First-principles data

r2SCAN + spin-orbit coupling gives MnTl₂Cl₂F₂ in I4/mmm, no. 139 a Mn orbital moment for magnetization along the c axis of 0.002 Bohr magnetons and a μ_orb of Mn (spins ∥ [1 −1 0]) of 0.003 Bohr magnetons.
r²SCAN predicts that Ga₄Ag₄Mg in C2/m, no. 12 has a bulk-to-shear modulus ratio of 5.05, a speed of longitudinal sound waves of 3.38 km/s, a transverse speed of sound of 1.34 km/s and a mean acoustic wave velocity of 1.52 km/s.
r²SCAN predicts that the 197Au Mössbauer spectrum of LaPdAuSn2 in I-4m2 has a quadrupole splitting ΔEQ of Au of -0.38 mm/s, a zz component of the Au electric-field-gradient tensor in its principal axis system of -3.56 ×10²¹ V/m² and a (Vxx − Vyy)/Vzz at the Au site of 0.00.
r²SCAN predicts that Eu₂O₂CN₂ in P-3m1, no. 164 (remark: elastically unstable) has an elastic modulus c44 of -17.8 GPa and an elastic modulus c14 of 3.5 GPa.
r2SCAN+rVV10 with HSE06 band edges gives a monoclinic Ga₂Se₃ (010)/cubic PbSe (110) stack (remark: this method missed its lab check) a ΔEc (film relative to the substrate) of 1.68 eV.
r2SCAN + spin-orbit coupling gives Sr2CaBN3 in P4/mmm an undoped Seebeck coefficient at 600 K of -447 μV K⁻¹.
r²SCAN gives MnHfGe in P4/nmm, no. 129 a logarithmic volume derivative of the magnetic moment of 2.46 and a K of 74.8 GPa.
r²SCAN predicts that PtSc₂Si₂ in Immm, no. 71 has a (Vxx − Vyy)/Vzz at the Si site of 0.22.
r2SCAN with HSE06 band edges gives Te_Ba in W₂BaTeO₉ in P2₁, no. 4 (remark: further charges may be stable) an E_ZPL (hole capture, initial charge 0) of 2.84 eV, a structural relaxation energy after a defect of charge 0 captures a hole of 0.69 eV, a mean energy of the phonons coupled to hole capture by a centre of charge 0 of 65 meV, a ΔEb (classical, nonradiative hole capture, q = 0) of 1.66 eV, an Eem (radiative h⁺ capture, initial charge 0) of 2.15 eV and an emission FWHM at 300 K for hole capture in charge state 0 of 0.54 eV.
r²SCAN predicts that Ir-193 Mossbauer data on In₅Ir₂La₄ in P2/m, no. 10 has a quadrupole splitting ΔEQ of Ir of 6.03 mm/s, a zz component of the Ir electric-field-gradient tensor in its principal axis system of 36.3 ×10²¹ V/m² and a (Vxx − Vyy)/Vzz at the Ir site of 0.70.
r2SCAN + spin-orbit coupling predicts that CoZrMg in Cmcm, no. 63 has an orbital magnetic moment of zirconium with spins along the b axis of -0.010 Bohr magnetons and an orbital magnetic moment of cobalt with spins along the b axis of 0.040 Bohr magnetons.
r2SCAN + spin-orbit coupling predicts that PtRuFeTa in Pmmm, no. 47 has a magnetocrystalline anisotropy coefficient of 0.99 MJ/m³, a magnetocrystalline anisotropy (MCA) of 0.36 meV per magnetic atom, an anisotropy field Ba of 4.6 T, a dimensionless magnetic hardness (κ) of 2.06 and an upper limit of the energy product of 59 kJ/m³.
r²SCAN predicts that Ga₂AuTi₅ in I4/mcm, no. 140 has a zz component of the Au electric-field-gradient tensor in its principal axis system of 6.59 ×10²¹ V/m², a (Vxx − Vyy)/Vzz at the Au site of 0.37, an absolute value of the nuclear quadrupole coupling constant of gold of 87.1 MHz and a maximum gold nuclear quadrupole resonance (NQR) frequency of 44.5 MHz.
r2SCAN + spin-orbit coupling gives holes in Pb2Bi2Se5 in P-3m1 (remark: The undoped crystal's own electrons and holes change the coefficient by 10 μV/K or more up to 10¹⁸ per cm³ at 300 K, up to 10¹⁹ at 600 K and up to 10²⁰ at 900 K, and the second set's often at heavier doping and lower temperature too. Those values hang on the gap, and on giving electrons and holes the same relaxation time. r2SCAN usually makes a gap too narrow. HSE06 gives these bands a gap of 0.30 eV) a maximum PF/τ at 600 K of 61 ×10¹⁰ W/(m K² s) and a maximum PF/τ at 900 K of 80 ×10¹⁰ W/(m K² s).
r²SCAN predicts that Au-197 Mossbauer data on ZnAuCa₂ in P2₁/m, no. 11 has a quadrupole splitting ΔEQ of Au of 1.61 mm/s, a zz component of the Au electric-field-gradient tensor in its principal axis system of 13.4 ×10²¹ V/m² and a (Vxx − Vyy)/Vzz at the Au site of 0.93.
r²SCAN predicts that Au-197 Mossbauer data on ZnAuCaGe₂ in I-4m2, no. 119 has a quadrupole splitting ΔEQ of Au of -1.01 mm/s, a zz component of the Au electric-field-gradient tensor in its principal axis system of -9.53 ×10²¹ V/m² and a (Vxx − Vyy)/Vzz at the Au site of 0.00.
r2SCAN+rVV10 gives Bi (0001) bonded to GaN (10−10) (remark: this method failed its lab check) a contact angle of 48 °.
r2SCAN with HSE06 band edges predicts that Hf_Lu in Zr₃Lu₄O₁₂ in P1, no. 1 (1a site at x = 0, y = 0, z = 0, growth conditions giving the lowest defect formation energy) (remark: further charges may be stable) has a formation energy (EF = Eg/2) of -1.36 eV.
r²SCAN gives Ir-193 Mossbauer data on IrNbTa₂ in Ama2, no. 40 a quadrupole splitting ΔEQ of Ir of -0.33 mm/s, a zz component of the Ir electric-field-gradient tensor in its principal axis system of -2.02 ×10²¹ V/m² and a (Vxx − Vyy)/Vzz at the Ir site of 0.63.
r²SCAN predicts that Ti₂MgO₅ in C2/c, no. 15 has an electron polaron mass of 8.7 m0 and a m* (hole polaron) of 7.7 m0.
r²SCAN gives AuBaF₆ in P-1, no. 2 an absolute value of the nuclear quadrupole coupling constant of gold of 327 MHz and a maximum gold nuclear quadrupole resonance (NQR) frequency of 164 MHz.
r²SCAN predicts that NaTeF6 in P312 has an E_hull of 96 meV per atom, an atomisation energy per atom of 3.41 eV atom⁻¹, a calculated density of 3.61 g/cc and a ΔHf (incl. SOC) of -2.321 eV atom⁻¹.
HSE06 + spin-orbit coupling predicts that LaTeF in P6₃/mmc, no. 194 has a Seebeck coefficient S (undoped, DOS scattering, 600 K) of -811 μV K⁻¹.
r2SCAN+rVV10 gives Yb(OH)2Cl in Pnma (at 300 K) an a-axis lattice thermal conductivity of a single 100 nm grain of 1.1 W/m·K.